DFT results

| formula | symmetry | case | functional | remark | result | expt. |
|---|---|---|---|---|---|---|
| CsRbIn2O4 | I-4 | - | r2SCAN+D4 | - | mean clamped-ion dielectric constant 3.456; n∞ (orientational average) 1.859; optical anisotropy Δn (ne − no) -0.041 | - |
| tetragonal CdK₂O₄Si | I4̄, #82 | - | r2SCAN+D3(BJ)-ATM | - | conduction-band effective mass 0.47 m0 | - |
| trigonal MoS₂Se₂V | P3m1, #156 | 3 GPa | r2SCAN+D3(BJ) | - | cell parameter a 3.209 angstrom; c 12.05 angstrom; mass per unit volume 5.700 g cm⁻³; average nearest-neighbour interatomic distance 2.407 angstrom; minimum distance from Se to its nearest neighbors 2.469 angstrom; maximum distance from Se to its first-shell neighbors 2.509 angstrom | - |
| trigonal MnBi₂O₆ (manganese bismuth oxide) | P3̄1m, #162 | - | HSE06 hybrid DFT | not the ground state | magnetization M 0.56 Bohr magnetons per atom | - |
| hexagonal ZrAgAl intermetallic | P6̄m2, #187 | uniaxially strained by +0.75% along [0001] | DFT (PBEsol) | - | lowest zone-center optical phonon frequency (negative if imaginary) 107.2 cm^-1 | - |
| tetragonal ordered Ga₀.₂Al₀.₈P | I4̄m2, #119 | - | PET-OMAD-S (machine-learned potential) | - | ΔEf -0.53 eV atom⁻¹ | - |
| rhombohedral Ba₂AuAs (barium gold arsenide) | R3m, #160 | - | MACE-MPA-0 (machine-learned potential) | - | C44 8.39 GPa; Poisson's ratio (Voigt–Reuss–Hill average) 0.315; longitudinal wave speed cL in a polycrystal 2.484 km s⁻¹; transverse acoustic velocity vT in polycrystalline form 1.291 km s⁻¹; θD^el 127.0 K | - |
| MgAl2ZrO6 | P-3m1 | - | DFT (PBEsol) | - | bulk modulus B0 182 GPa | - |
| orthorhombic CN₂SiTa₄ | Pmm2, #25 | - | DFT (PBEsol) | without LO-TO splitting | ω_max(Γ) 606 cm^-1 | - |
| tetragonal ordered GeS₀.₄Se₀.₆ | I4/mmm, #139 | - | BEEF-vdW | doubtful: the gap is so narrow that the bands may be inverted | directionally averaged hole effective mass (harmonic mean) 0.073 m0 | - |
| Cu2CdSnS2Te2 | Fmm2 | - | TM | - | near-Fermi-level density of states (DOS, window half-width ≈ 0.2 eV) 0.054 states/eV per atom | - |
| hexagonal Hf₂GaC (hafnium gallium carbide) | P6₃/mmc, #194 | - | r2SCAN meta-GGA | - | phonon-limited basal-plane resistivity at 300 K 13.90 μΩ-cm; phonon-limited resistivity along the c axis at 300 K 69.85 μΩ-cm; e-ph coupling constant 0.286; electron mean free path λ (300 K) 9.885 nm | - |
| tetragonal ordered CdS₀.₆Se₀.₄ | I4̄m2, #119 | uniaxially strained by -2% along [001] | SevenNet-l3i5 (machine-learned potential) | - | E(ε) − E(0) 0.803 meV per atom; uniaxial normal stress (compression negative) -0.448 GPa | - |
| trigonal CsPbGaCl₆ (cesium lead gallium chloride) | P312, #149 | - | TASK | doubtful | conduction-band effective mass 2.91 m0 | - |
| trigonal Zr₃Ru₂NbN₆ (zirconium ruthenium niobium nitride) | P3m1, #156 | - | HSE06 hybrid DFT | - | calculated bandgap 0.00 eV | - |
| orthorhombic HfAgInSn intermetallic | Pmmm, #47 | - | vdW-DF-cx | - | calculated bandgap 0.00 eV | - |
| K2AuH5 | I4mm | - | CAM-B3LYP | - | calculated minimum direct band gap 5.433 eV | - |
| cubic perovskite BaMoO₃ | Pm3̄m, #221 | uniaxially strained by -2% along [111] | SG4 | - | near-Fermi-level density of states (DOS, window half-width ≈ 0.2 eV) 0.361 states/eV per atom; E(ε) − E(0) 3.868 meV per atom; uniaxial normal stress (compression negative) -4.691 GPa | - |
| orthorhombic K₃AlP₂ (potassium aluminum phosphide) | Ibam, #72 | +2.4% biaxial strain parallel to (001) | HSE06 hybrid DFT | - | calculated minimum direct band gap 1.405 eV | - |
| orthorhombic Rb₂AuCl (rubidium gold chloride) | Cmcm, #63 | - | r2SCAN meta-GGA | - | lowest zone-center optical phonon frequency (negative if imaginary) 23.48 cm^-1 | - |
| hexagonal RbCl (rubidium chloride) | P6₃/mmc, #194 | - | DFT (PBEsol) | - | transverse acoustic velocity vT in polycrystalline form 1.658 km s⁻¹; θD^el 168.7 K | RbCl (NaCl structure, Fm-3m): Debye temperature = 168.8 K (0 K, from elastic constants, low-temperature limit); RbCl (rock salt, Fm-3m): transverse speed of sound = 1.662 km/s (300 K, Hill average from single-crystal stiffnesses, ultrasonic pulse) |
| tetragonal W₄CuAl₅ intermetallic | P4/mmm, #123 | - | r2SCAN meta-GGA | - | near-Fermi-level density of states (DOS, window half-width ≈ 0.2 eV) 0.546 states/eV per atom | - |
| La4As3Sb | Cmmm | - | PET-OMAD-S (machine-learned potential) | without LO-TO splitting | ω_max(Γ) 158 cm^-1 | - |
| trigonal KHgInBr₆ (potassium mercury indium bromide) | P312, #149 | - | PET-OMat-S+D3(BJ) (machine-learned potential) | - | C44 5.76 GPa; Poisson's ratio (Voigt–Reuss–Hill average) 0.382; longitudinal wave speed cL in a polycrystal 2.225 km s⁻¹; transverse acoustic velocity vT in polycrystalline form 0.973 km s⁻¹; θD^el 100.9 K | - |